Calculated properties

BiZrSi₂O₈ [I-4m2] / r2SCAN meta-GGA / enthalpy of formation: -2.66 eV atom⁻¹
Sr₂ZnAl [Amm2] / r2SCAN meta-GGA / number of 3d electrons per zinc atom in filled states: 10 / EF-referenced center of mass of the occupied Zn 3d partial DOS: -7.28 eV / number of 3p electrons per aluminum atom in filled states: 3.5 / EF-referenced center of mass of the occupied Al 3p partial DOS: -1.37 eV
HgGa2I2 [R-3m] / r2SCAN+rVV10 / formation energy relative to the convex hull: 86 meV atom⁻¹ / cohesive energy: 2.16 eV atom⁻¹ / volumetric mass density: 6.16 g/cm³ / ΔEf with SOC: -0.205 eV atom⁻¹
CrB2O4 [C2/c] / r2SCAN+U / unsigned quadrupole coupling constant (QCC) of B: 0.622 MHz / highest NQR transition frequency for B: 0.343 MHz
ScMgAu₂ [Fm-3m] / r2SCAN meta-GGA / cell volume per atom: 18.4 A^3/atom
La₂N [P-3m1] / r2SCAN+rVV10 / imaginary part of the interband dielectric function at 0.5 eV: 56 / imaginary part of the interband dielectric function at 0.75 eV: 39 / imaginary part of the interband dielectric function at 1 eV: 29 / imaginary part of the interband dielectric function at 1.25 eV: 20 / imaginary part of the interband dielectric function at 1.5 eV: 15 / imaginary part of the interband dielectric function at 2 eV: 8.4
RaSr3Co4O12 [P1] / r2SCAN+U shifted to the HSE06 gap / absorption threshold for vertical transitions at α = 1 μm⁻¹: 2.87 eV / computed blueshift of the absorption onset from the bandgap: 0.11 eV / absorption threshold for vertical transitions at α = 10 μm⁻¹: 3.24 eV / 589 nm absorption coefficient due to k-conserving transitions: 0.00 per μm / ideal solar cell efficiency η (thickness L = 0.5 μm, direct absorption): 6.1 %
Pd₆SnBi₂ [I4mm] / r2SCAN meta-GGA / cell volume per atom: 19.3 A^3/atom
Zr₄MoZn₃ [P4/mmm] / r2SCAN meta-GGA / bulk elastic modulus: 119 GPa
Cu₃GaTe₄ [R3m] / r2SCAN+rVV10 / number of 3d electrons per copper atom in filled states: 9.7 / EF-referenced center of mass of the occupied Cu 3d partial DOS: -2.65 eV / number of 4s electrons per gallium atom in filled states: 1.2 / EF-referenced center of mass of the occupied Ga 4s partial DOS: -7.35 eV / number of 4p electrons per gallium atom in filled states: 1.9 / number of 5s electrons per tellurium atom in filled states: 1.8
Cu₁₀Te₄S₁₃ [Cm] / r2SCAN shifted to the HSE06 gap / RI (long-wavelength limit): 3.23 / optical dielectric constant: 10.4 / optical constant n at 589 nm: 3.73 / birefringence Δn at long wavelengths: 0.124 / birefringence at 589 nm: 0.523 / absorption threshold for vertical transitions at α = 1 μm⁻¹: 1.55 eV
NiAuSb₄ [P2₁/c] / r2SCAN meta-GGA / DOS(EF): 0.49 per eV per atom
CoRhGaAl [F-43m] / r2SCAN meta-GGA / Re εr at 633 nm wavelength: -3.5 / imaginary permittivity ε″ at 633 nm: 18
Ba₂CuP₂ [C2/m] / r2SCAN+rVV10 / Cu-site Vzz: 10.3 ×10²¹ V/m² / Cu quadrupolar asymmetry parameter ηQ: 0.21 / unsigned quadrupole coupling constant (QCC) of Cu: 54.9 MHz / highest NQR transition frequency for Cu: 27.7 MHz
ytterbium(III) sulfide [Pnma] / HSE06 hybrid DFT / largest sphere-integrated Yb moment magnitude: 0.97 Bohr magnetons
Pd₃Pt₂Ag [P4/mmm] / r2SCAN meta-GGA / imaginary part of the interband dielectric function at 0.5 eV: 119 / imaginary part of the interband dielectric function at 0.75 eV: 74 / imaginary part of the interband dielectric function at 1 eV: 47 / imaginary part of the interband dielectric function at 1.25 eV: 36 / imaginary part of the interband dielectric function at 1.5 eV: 28 / imaginary part of the interband dielectric function at 2 eV: 18
ScAgGe [Pnma] / r2SCAN meta-GGA / number of 4p electrons per germanium atom in filled states: 3.5 / EF-referenced center of mass of the occupied Ge 4p partial DOS: -2.97 eV
K₃CaHAs₂O₈ [C2/m] / r2SCAN with spin–orbit coupling / spin-splitting energy ΔE (VB): 0.00 meV / valence-band spin-splitting coefficient α: 0.00 eV Å / spin-orbit-induced spin splitting in the conduction band: 0.00 meV / spin-splitting parameter α of the conduction band: 0.00 eV Å
TaNi₂TeSe₂ [P2₁/m] / r2SCAN+rVV10 / (ρλ)_max (worst transport axis): 120 ×10⁻¹⁶ Ω m²
Ni₃Sn₄ [R-3m] / r2SCAN meta-GGA / imaginary part of the interband dielectric function at 3 eV: 17 / imaginary part of the interband dielectric function at 5 eV: 8.1
LaMgCrSnO₆ [Pc] / r2SCAN+U shifted to the HSE06 gap / absorption threshold for vertical transitions at α = 1 μm⁻¹: 4.50 eV / computed blueshift of the absorption onset from the bandgap: 0.41 eV / absorption threshold for vertical transitions at α = 10 μm⁻¹: 5.95 eV / 589 nm absorption coefficient due to k-conserving transitions: 0.00 per μm / ideal solar cell efficiency η (thickness L = 0.5 μm, direct absorption): 0.0 %
Mg₅Rh₃ [Cmmm] / r2SCAN meta-GGA / (ρλ)_max (worst transport axis): 36.4 ×10⁻¹⁶ Ω m²
Cs₂CeGe₂O₆ [R-3m] / r2SCAN+U / average Bader volume of Cs: 31.9 Å3 / average Bader volume of Ce: 15.9 Å3 / average Bader volume of Ge: 11.3 Å3 / average Bader volume of O: 16.3 Å3
SrCa4Pd2 [P21/m] / r2SCAN meta-GGA / cell volume per atom: 31.2 A^3/atom